DFT results

YGe2TaO8 (I-4), neutral Li interstitial, 24-atom cell | MS2 | net spin moment of the cell: 1 μB | largest spin moment on one atom: 0.358 μB
tetragonal Pt2AgGa2 (No. 127) | DFT-HSE06 | density of states within about 0.4 eV of the Fermi level: 0.175 states/eV per atom
monoclinic ordered InGaSe2.5Te0.5 (No. 8), two-dimensional crystal, 2-layer slab | r2SCAN+D3(BJ) | cleavage energy: 0.32 J/m²
antifluorite Rb2O (110), 4.7 Å thick film | DFT (LDA) | surface energy: 0.38 J/m²
V2Ru2Ga (Cmcm), (010) surface, 10.6 Å film | r2SCAN+SOC | surface energy: 3.31 J/m²
monoclinic Ga2AlTe3 (No. 12) | HSE06+D3 | calculated band gap: 1.95 eV
monoclinic Ga5AlN3P3 (No. 8), neutral interstitial H atom (H_i), 36 atoms/cell | DFT-r2SCAN | largest shift of a host atom: 0.111 Å
tetragonal In2Ga2BAs5 (100) (No. 119), 4.0 Å thick film | HISS | electron affinity: 3.85 eV
In5PAs3Sb (C2), Si substituting for As (site 2 of 3), 1 in 9 | DFT-r2SCAN | calculated gap between filled and empty levels: 0.000 eV
tetragonal Ti2MnRh2CuGa2 (No. 115), neutral Mn-on-Rh antisite defect (Mn_Rh) (8-fold site), 32 atoms/cell | DFT-r2SCAN | density of states within about 0.4 eV of the Fermi level: 0.415 states/eV per atom
orthorhombic MoAu5 (No. 38) | DFT-PBEsol | net magnetic moment: 0.14 μB per atom
Mg3ZnGa4 (Immm), (100) surface, 6.0 Å film | DFT-HSE06 | calculated band gap: 0.00 eV